According to r2SCAN+rVV10, Rb2Pt(CN)4 (Imma) has a shear modulus of 7 GPa and a Young's modulus (Y) of 18 GPa.

According to r²SCAN, cubic Hf3NTl (Pm-3m) has a volume per atom of 17.7 A^3/atom.

According to r2SCAN+U, monoclinic Cu16In7O32Rh (C2) has a mass density of 7.01 g/cm³ and an energy above the convex hull of competing phases of 58 meV atom⁻¹.

According to r²SCAN, rhombohedral B2Ba3Pt7 (R-3m) has a magnetization M of 0.00 μB/atom.

According to r2SCAN+rVV10, Mg4Te3Se (Pmn21) has a calculated minimum direct band gap of 3.07 eV.

According to r²SCAN, orthorhombic Ni2Pr3Sn7 (Cmmm) (remark: another defect is cheaper) has a formation energy of the most stable exchange antisite pair of 1.59 eV.

According to a fit to the RPA's screening (on r2SCAN's bands), tetragonal AgAlS4Zn2 (I-42m) has an inverse screening length of 1.27 Å⁻¹.

According to r2SCAN+rVV10, rhombohedral AlCdSSb (R3m) has a heat of formation of -0.56 eV atom⁻¹.